At the r2SCAN meta-GGA level, an O atom (bonded to 2 Ga and 1 Zn; 2.68 Å from the defect) at interstitial H (charge +1; as a hydroxyl; nearest metals Zn at 2.5 Å, Ga at 2.6 Å, Zn at 2.6 Å, In at 2.6 Å and In at 2.8 Å) in low-density amorphous InGaZnO<sub>4</sub> (4.75 g/cm³) (remark: such values missed their lab check; a learned potential made the glass; the sign means little, as η is near 1) shows a ¹⁷O C_Q of 4.62 MHz and an EFG tensor asymmetry of 0.95. At the LAK on r²SCAN geometries level, an O atom (bonded to 2 In and 1 Ga; to 3 In and 1 Ga without the defect; 2.81 Å from the defect) at interstitial H (charge -1; as a hydroxyl; nearest metals In at 2.6 Å, In at 2.6 Å, Ga at 2.6 Å, In at 3.0 Å and In at 3.1 Å) in non-crystalline In–Ga–Zn oxide with [In]:[Ga]:[Zn] = 2:1:1 (remark: such values missed their lab check; a learned potential made the glass; it may ionize in a larger cell; metals trap two of the electrons, and in HSE06 such forms are almost never as stable as charge +1; includes a lasting rearrangement of the glass) shows a ¹⁷O C_Q of -3.43 MHz. At the LAK on r²SCAN geometries level, an O atom (bonded to 3 In and 1 Zn; 2.59 Å from the defect) at interstitial H (charge +1; as a hydroxyl; nearest metals Zn at 2.3 Å, In at 2.6 Å, In at 2.8 Å, Ga at 2.8 Å and Zn at 3.3 Å) in amorphous In-Ga-Zn oxide (In:Ga:Zn = 1:1:2) (remark: such values missed their lab check; a learned potential made the glass) shows a ¹⁷O C_Q of 3.04 MHz. At the HSE06 on r²SCAN geometries level, an O atom (bonded to 1 Ga and 2 Zn; 2.70 Å from the defect) at interstitial H (charge -1; as H on metal; nearest metals Zn at 1.7 Å, Zn at 2.0 Å, Zn at 2.2 Å, Zn at 3.0 Å and Ga at 3.2 Å) in amorphous Ga-Zn oxide (Ga:Zn = 1:5) (remark: such values missed their lab check; a learned potential made the glass; usually not the lowest form at this charge) shows a ¹⁷O C_Q of 5.05 MHz. According to r2SCAN meta-GGA, an O atom (bonded to 1 In, 1 Ga and 1 Zn at 1.79 to 2.15 Å) in amorphous In-Ga-Zn oxide (In:Ga:Zn = 1:2:1) (defect-free, quenched sample 2) (remark: such values missed their lab check; a learned potential made the glass) has a ¹⁷O C_Q of 5.59 MHz and an EFG tensor asymmetry of 0.42. At the HSE06 on r²SCAN geometries level, an O atom (bonded to 1 In and 2 Ga; 3.70 Å from the defect) at interstitial H (charge -1; as H on metal; nearest metals Ga at 1.6 Å, In at 1.9 Å, Ga at 2.7 Å, In at 2.9 Å and Ga at 3.0 Å) in amorphous In-Ga oxide (In:Ga = 1:1) (remark: such values missed their lab check; a learned potential made the glass; usually not the lowest form at this charge) shows a ¹⁷O C_Q of 4.00 MHz.